Calculated properties

r²SCAN gives interstitial O in amorphous In-Ga-Zn-O with an In:Ga:Zn atomic ratio of 3:2:1 (at a site where it rests at charge 0 as a peroxide ion, with O bonded to In at 2.13 Å, In at 2.27 Å, and O bonded to In at 2.23 Å, In at 2.25 Å, In at 2.34 Å, Fermi level at the conduction band minimum, against ½O2) (remark: a learned potential made the glass; not checked against measurements, and a related check on crystals missed; a single hole may be bound too weakly; one site in one model) an E^f (q = -1) of 0.24 eV.

LAK on r2SCAN geometries predicts that an O atom (bonded to 2 Ga and 2 Zn at 1.91 to 2.04 Å) in a-In–Ga–Zn–O with cation ratio In:Ga:Zn = 4:2:3 (no defects, quench #5) (remark: such values missed their lab check; a learned potential made the glass) has a C_Q (e²qQ/h) of ¹⁷O of -2.19 MHz.

RPBE gives a V(Al) center in cubic nickel monoaluminide in Pm-3m, no. 221 (remark: the same calculation in r2SCAN missed its lab check on diffusion in compounds; its lowest form is Ni vacancy plus Ni on Al's site) an activation barrier for hopping of 1.71 eV, a sum of defect formation energy and migration barrier, stoichiometric crystal at 300 °C of 2.85 eV and a diffusion barrier with the lowest metastable state along the pathway as the energy zero of 1.30 eV.

HSE predicts that Re on Mg's site in MgO in Fm-3m has a closest rhenium–oxygen distance, charge state +4 of 1.86 angstrom, a distance of the Re atom from the lattice site, charge +4 of 0.00 angstrom, a closest rhenium–oxygen distance, charge state +3 of 1.95 angstrom, a distance of the Re atom from the lattice site, charge +3 of 0.01 angstrom, a closest rhenium–oxygen distance, charge state +2 of 2.03 angstrom and a distance of the Re atom from the lattice site, charge +2 of 0.00 angstrom.

PBEsol + Boltzmann transport with electron-phonon scattering gives cubic LiRhAl2 in Fm-3m, no. 225 (remark: the same calculation in r2SCAN missed its lab check on Hall coefficients for a constant mean free path) an ordinary R_H (295 K, B → 0) of 0.660 ×10⁻¹⁰ m³/C and a phonon-limited Hall mobility μ_H at 295 K of 7.9 cm²/(V s).

r2SCAN-D4//ωB97X-D3(BJ) gives the gas-phase dissociation MoO2Cl2(NHMe2) → MoOCl2(NHMe2) + O (remark: not checked against measurements; a ground state's spin is unsure) a bond cleavage energy at 0 K of 5.97 eV.

PBEsol on rescaled r2SCAN geometries gives a free-standing 0.84 nm thick (10-10) film of MoP in P-6m2 (6 atomic layers, unlike faces with the top one P-terminated, with 9.7 H atoms/nm² adsorbed in an ordered layer on the top face) a DOS(E_F) normalised by the number of atoms in the conductor of 0.718 states/(eV atom).

DFT-LDA predicts that monoclinic (P21/c) ZrO2 with Ce on 12.5% of the cation sites, with the dopants clustered on neighbouring sites (stress-free, Zr28Ce4O64 cell) has a mean static dielectric constant at fixed strain of 21.2, a minimum principal value of the static relative permittivity tensor at fixed strain of 17.8, an intermediate principal clamped static permittivity ε^S of 21.8 and a maximum principal static dielectric constant, strain-clamped of 24.0.

HSE gives N(i)-B(Ga) in alpha-gallium(III) nitride (charge +2, spin 1/2, about Cs symmetry, nucleus: Ga with 4 N at 1.91 to 1.94 Å, 4.05 Å from the atom with the most spin) (remark: the isotropic part lacks core polarization) a gallium-69 hyperfine parameter along the principal axis of weakest coupling of 14.0 MHz, a gallium-69 hyperfine parameter along the principal axis of second-strongest coupling of 14.1 MHz and a gallium-69 hyperfine parameter along the principal axis of strongest coupling of 19.8 MHz.

ωB97X-D3(BJ) predicts that gaseous GeH3(OiPr) (name: isopropoxygermane) has a smallest germanium–hydrogen internuclear separation (central atom to ligand) of 1.532 angstrom, a longest center-to-ligand Ge–H distance of 1.542 angstrom, a d(Ge–O) of 1.778 angstrom, a minimum bond angle θ(H–Ge–H) of 110 deg, a largest ∠H–Ge–H of 112 deg and a minimum H-Ge-O angle of 105 deg.

r2SCAN on HSE06 geometries gives C on Si's site next to Ge on Si's site in α-quartz SiO2 in P3221 (charge -1, spin 1/2, about C1 symmetry, nucleus: O with 1 Si at 1.60 Å and 1 Ge at 1.90 Å, 1.9 Å from the atom with the most spin) (remark: this charge is never the stable one; the sign means little, as η is near 1) a ¹⁷O quadrupole coupling constant of -3.88 MHz.

r2SCAN+rVV10 gives Al-doped tetragonal (P42/nmc) ZrO2 with Al on 6.25% of cation sites and compensating vacancies on 1.56% of O sites (epitaxially strained to the (111) plane of the polar phase at +3% biaxial strain, in its own lowest-energy orientation, single Zr30Al2O63 SQS) (remark: the tetragonal cell is distorted, and is tetragonal only on average) a mean Bader net atomic charge on aluminum of 2.58 e, a mean Bader net atomic charge on zirconium of 2.69 e and a mean Bader net atomic charge on oxygen of -1.36 e.

HSE06 on r2SCAN geometries gives InGaZnO4 (R3m) with Zr on 11.1% of the Zn sites (1.4×10²¹ cm⁻³) (crystal with Ga and Zn in separate layers, periodic array of neutral dopants, at the undoped r2SCAN lattice, no spin-orbit coupling) (remark: this method missed its lab check) an E_F − E_VBM of 4.835 eV, an increase in the optical absorption threshold energy of 1.847 eV, a m*_e,opt of 0.600 m_e and an ω_p (unscreened) of 2.50 eV.

harmonic transition-state theory on r2SCAN+rVV10//rev-vdW-DF2 gives cyclo[C(CHC)CCHCHCH]* → cyclo[C(CHC)CCCHCH]* + H* on Rh(211) (remark: the same calculation in rev-vdW-DF2 missed its lab check on barriers; the slab's lower magnetic state isn't used) a decadic logarithm of the forward rate coefficient in s⁻¹ at 200 °C of 6.8, a decadic logarithm of the forward rate coefficient in s⁻¹ at 300 °C of 7.9, a decadic logarithm of the forward rate coefficient in s⁻¹ at 400 °C of 8.7 and a log10 k_b (s⁻¹ per site, unit coverages) at 300 °C of 7.6.

r2SCAN+rVV10 gives Mg/Hf co-substituted wurtzite Al0.67Sc0.33N with cation-site fractions of 4.17% Mg and 4.17% Hf (stress-free, Al28Sc16Hf2Mg2N48 SQS supercell, one configuration, monodomain) a frozen-ion piezoelectric stress coefficient e33 of -0.49 C/m², an internal-relaxation part of the piezoelectric stress coefficient e33 of 3.21 C/m² and a clamped-ion C33 of 350 GPa.

transition-state theory on r2SCAN+rVV10 predicts that the reaction SiMe2(NMe2)2 → SiMe2(NMe2)* + NMe2* (SiMe2(NMe2)2 = bis(dimethylamino)dimethylsilane) on amorphous Al2O3 film surface with an areal OH density of 7.2/nm² (at a gas pressure of 10 Pa, in a 1.11 nm² simulation cell) (remark: this method missed its lab check on sticking probabilities; one patch of a glass that a learned potential made; other bonds change too; the saddle covers only part of the step; the slab has a lower form; with estimated vibrations) has a log10 of the forward prefactor in s⁻¹ at 250 °C, with the adsorbed state as the initial state of 11.7 and a log10 of the first-order rate constant for reaction of the adsorbed species, in s⁻¹, at 250 °C of -4.0.